DFT results

| Crystal | Symmetry | Functional | Theoretical band gap [eV] |
|---|---|---|---|
| LiHgAsO₄ | Cmcm | HSE06 hybrid DFT | 2.68 |